Simulation summary

Crystal; Space group; System; Method; Result
MgLa3O; Pm-3m; +1% uniaxial strain along [001]; r2SCAN; cell volume per atom 27.0 Å3/atom
Ge₈Bi₂AsP₃; Pm; on the lattice of Sn8Bi2AsP3; HSE06; calculated E_g 0.00 eV
Ru-Pt compound RuPt₃; P4/nmm; at 2.5 GPa; BEEF-vdW; electronic DOS in a window of about ±0.2 eV centered on the Fermi energy 1.373 states/eV per atom
Sr-Ni-Au-In compound Sr₄Ni₃AuIn₄; Pm; -; PBEsol; E_form -0.35 eV/atom
Ru₃As (ruthenium arsenide); Pm3̄n; -; r2SCAN; E_form 0.57 eV/atom
Al4B3N6P; R3m; -; PBEsol; calculated E_g 0.00 eV
LaPdAs (lanthanum palladium arsenide); P6̄m2; -; HSE06; calculated E_g 0.00 eV
La-Pd compound La₃Pd₂; I4/mmm; -; LDA; electronic DOS in a window of about ±0.2 eV centered on the Fermi energy 1.057 states/eV per atom
Tl2NbBr2I4; I4/mmm; -; PBEsol; cell volume per atom 33.8 Å3/atom
CsTl₂TaSe₄ (cesium thallium tantalum selenide); I4̄2m; -; GAM; E_form -0.66 eV/atom
Ce-Ni-Al-Ga compound CeNiAlGa₃; Cmcm; -; r2SCAN; electronic DOS in a window of about ±0.4 eV centered on the Fermi energy 1.304 states/eV per atom
Sn2PtS6; P-3m1; -; r²SCAN+rVV10; bulk modulus 41 GPa
hexagonal WC; P6̄m2; +3% uniaxial strain along [11-20]; SOGGA; "electronic DOS in a window of about ±0.2 eV centered on the Fermi energy 0.148 states/eV per atom; strain energy E_s 16.37 meV atom⁻¹; stress along the uniaxial loading direction (positive for tension) 17.33 GPa"
ordered Ti₀.₂₅Zr₀.₇₅Pt; Pmmm; -; PET-OMat-S (machine-learned potential); E_form -0.91 eV/atom
ordered Si₀.₁₂₅Ge₀.₈₇₅; P4̄m2; -1.5% uniaxial strain along [001]; MACE-MPA-0 (machine-learned potential); cell volume per atom 22.8 Å3/atom
In₅GaNAs₅; Cm; -; PET-OMat-S (machine-learned potential); "shear modulus (VRH average) 26.57 GPa; Hill-averaged Young's modulus 68.36 GPa; Poisson's ratio (Hill) 0.286; Vickers hardness H_V from an empirical formula 4.012 GPa; isotropic aggregate V_P 4.022 km s⁻¹; transverse elastic wave velocity in the polycrystal 2.200 km s⁻¹"